Calculated properties

Ca2C (P4/mmm, tetragonal) was studied in r²SCAN, where its density ρ equals 1.80 g/cm³, its energy relative to competing phases equals 87 meV/atom, its cohesive energy equals 4.00 eV/atom and its density of states at the Fermi level equals 0.85 per eV per atom. Within r2SCAN+rVV10, Pb2SnBr6 (I4/mmm) is found to have a density ρ of 5.80 g/cm³, an energy relative to competing phases of 63 meV/atom and a cohesive energy of 2.98 eV/atom. AcPt4Bi (F-43m) was studied in r2SCAN+rVV10, where its density ρ equals 16.88 g/cm³, its cohesive energy equals 5.80 eV/atom and its density of states at the Fermi level equals 0.329 per eV per atom. NaHgSb (P6_3mc, hexagonal) was studied in r2SCAN+rVV10, where its density ρ equals 7.46 g/cm³, its cohesive energy equals 1.90 eV/atom and its density of states at the Fermi level equals 0.038 per eV per atom.